DFT results

With CHGNet 0.3.0+D3(BJ) (machine-learned potential), we obtain for Hf2ZrTiO8 (I-4, No. 82) (+2.4% (100) biaxial strain, out-of-plane dimension fixed) an energy difference ΔE with respect to the unstrained lattice of 12.77 meV per atom and an average in-plane stress (tensile positive) of 7.301 GPa.
Calculations on K2Li3GaO4 (P21/c, No. 14) (+1.6% (001) biaxial strain, out-of-plane dimension fixed) with GGA-PBE yield an energy difference ΔE with respect to the unstrained lattice of 1.949 meV per atom and an average in-plane stress (tensile positive) of 1.780 GPa.
Calculations on Nb4Cr4CN3 (Amm2, No. 38) ([100]–[010] shear strain: +4.5%) with SevenNet-0 (machine-learned potential) yield an energy difference ΔE with respect to the unstrained lattice of 9.761 meV per atom and a shear component of the stress tensor of 6.309 GPa.
With GGA-PBEsol, we obtain for MnFe2Co4Ni5 (Pmmm, No. 47) (+3.6% axial strain along [001] at fixed cross-section) (remark: doubtful) an energy difference ΔE with respect to the unstrained lattice of 10.63 meV per atom.